formula & symmetry & system & experiment & functional & result \\
\hline
CsGaPo$_2$ & I4/mcm & - & - & r²SCAN & formation energy from the elements -0.68 eV atom⁻¹ \\
Ti$_6$O$_2$N (11$\bar{2}$2) & P$\bar{3}$1m & - & - & r²SCAN & electron work function 3.39 eV \\
AgNiF$_6$ & P$\bar{1}$ & - & - & r2SCAN+U+rVV10 & calculated minimum direct band gap 0.51 eV \\
Nd3PtCl3 & I4132 & - & - & r2SCAN+rVV10 & formation energy from the elements -1.97 eV atom⁻¹ \\
Ge2Si & Pmma & (001) surface & - & the study of adsorption in HSE06+D4 (starting from r2SCAN's structures) & S adsorption energy (HSE06+D4) -0.63 eV; HSE06-D4 adsorption energy of O relative to that of S 0.96 eV \\
Ag$_2$HgGeS$_4$ & Pc & - & - & r2SCAN, without spin-orbit coupling, averaged at 300 K, over all directions & average effective mass of holes 1.23 m_e \\
Zr24OsW7N48 & Cm & - & - & r²SCAN & average volume per atom 12.5 A^3/atom \\
AuAl & P2$_1$3 & - & AuAl (phase not stated): formation enthalpy -18.5 kcal/mol, or -0.401 eV/atom (298 K) & r²SCAN & formation energy from the elements -0.31 eV atom⁻¹ \\
GaTaO$_4$ (gallium tantalate) & C2/m & - & - & HSE & formation energy from the elements -2.54 eV atom⁻¹ \\
Al$_2$(TeO$_3$)$_3$ & P6$_3$/m & - & - & r2SCAN+rVV10 & formation energy from the elements -1.90 eV atom⁻¹ \\
Sc$_2$CI & P6$_3$/mmc & - & - & r²SCAN & average volume per atom 18.9 A^3/atom \\
TiSiO4 & Cmmm & - & - & r2SCAN+rVV10 & density 4.28 g cm⁻³; cohesive energy of the solid 6.63 eV atom⁻¹ \\
Pd$_{13}$Si$_2$ (012) & P$\bar{1}$ & - & - & r²SCAN & surface energy per unit area 1.51 J/m2 \\
BaNb2O4 & Cmm2 & - & - & r²SCAN & magnetic moment per atom 0.00 μB per atom \\
Zr$_9$Ta$_3$Pd$_{32}$Al$_{14}$ & P4mm & - & - & r²SCAN & K$_0$ 171 GPa \\
ReOsPt2Ag2 & P2/m & - & - & r²SCAN & average volume per atom 15.4 A^3/atom \\